Zr2Cu3Be14 (R32) by r²SCAN → energy of formation -0.23 eV per atom
KPrS2 (R-3m) by r²SCAN → energy of formation -2.14 eV per atom
Cr2TaO6 (P42/mnm) by r2SCAN+U+rVV10 → energy of formation -2.59 eV per atom
defect pyrochlore CsO6W2 by GGA-PBEsol → energy of formation -2.23 eV per atom
RbOH·H2O (Cmc2_1, no. 36) by r2SCAN+D3 → energy of formation -1.33 eV per atom [measured: RbOH(H2O) (phase not stated): formation enthalpy -177.8 kcal/mol (298 K)]
RbCrTe2 (R3m) by r2SCAN+rVV10 → energy of formation -0.79 eV per atom
KBrF2 (P4/mmm) by r2SCAN+rVV10 → energy of formation -1.84 eV per atom
Ba3Mn5O8 (P1) by r2SCAN+U → energy of formation -2.28 eV per atom
Cl3Cs4SbZn (P4/nmm, no. 129) by r2SCAN+rVV10 → energy of formation -1.68 eV per atom
CdNa2O2 (C2, no. 5) by HSE → energy of formation -1.14 eV per atom
AgCu3HoMg (R3m, no. 160), NM calculation by r²SCAN → energy of formation -0.20 eV per atom
GaReRu2 (Fm-3m, no. 225) by r²SCAN → energy of formation 0.02 eV per atom
MgV2H6 (R-3m) by GGA-PBE → energy of formation -0.20 eV per atom
HO4V2 (Pm, no. 6) by r2SCAN+U+rVV10 → energy of formation -2.20 eV per atom
GaPtSc (Pnma, no. 62) by r²SCAN → energy of formation -1.15 eV per atom
H4Li2Zn (Fd-3m, no. 227) by r²SCAN → energy of formation -0.26 eV per atom
Sb3Ti5 (P6_3/mcm, no. 193) by GGA-PBE → energy of formation -0.47 eV per atom
Li7Sn (R-3m, no. 166) by GGA-PBE → energy of formation -0.22 eV per atom
CrNi6Si (P4/mmm), no spin by r²SCAN → energy of formation -0.11 eV per atom
LiN2U (I4_1/amd, no. 141) by r²SCAN → energy of formation -1.43 eV per atom
ScOBr·H2O (P2_1/m, no. 11) by r2SCAN+rVV10 → energy of formation -2.06 eV per atom
Ba2SiP4 (I-42d) by r2SCAN+rVV10 → energy of formation -0.97 eV per atom
CuMn (P4/nmm, no. 129) by r2SCAN+rVV10 → energy of formation -0.01 eV per atom
In5Mg (P-3m1, no. 164) by r²SCAN → energy of formation -0.04 eV per atom